Within r²SCAN, tungsten diphosphide (#12) (under biaxial strain of +2% in the (100) plane) is found to have a density of states N(E) averaged over approximately E_F ± 0.2 eV of 0.242 states/eV per atom. CoPd (#166) (under biaxial strain of -0.75% in the (10-10) plane) was studied in GGA-PBEsol, where its relative change in the (10-10) interplanar spacing equals 0.653 %. Co3Cu3Sn2 (R3m) was studied in PET-OMat-S (machine-learned potential), where its cell volume per atom equals 13.7 Å³ per atom. Ti2Ag (I4/mmm) (+1.5% uniaxial strain along [110]) was studied in PW91, where its density of states N(E) averaged over approximately E_F ± 0.2 eV equals 0.693 states/eV per atom and its mean Fermi velocity ⟨v_F⟩ equals 3.418 10⁵ m/s. Within GGA-PBE, NbV3O8 (#65) (sheared by +3.38% between the [001] and [010] axes) is found to have a magnetic moment per atom of 0.33 Bohr magnetons per atom. In2GaAsSb2 (P3m1) (+2% uniaxial strain along [1-100]) was studied in GGA-PBEsol, where its cell volume per atom equals 30.8 Å³ per atom. Within GGA-PBE, fluorite magnesium difluoride (-3% [110] uniaxial strain) is found to have a frequency of the lowest Γ-point optical mode (negative values denote imaginary frequencies) of 180.6 cm^-1. TaGe2Sb (P3m1) was studied in r2SCAN+D3(BJ), where its mass density equals 7.640 g/cm3, its avg. NN distance r_NN equals 2.658 Å, its lattice parameter a equals 4.053 Å, its c lattice constant equals 20.53 Å and its mean first-shell distance at the Ta site equals 2.728 Å.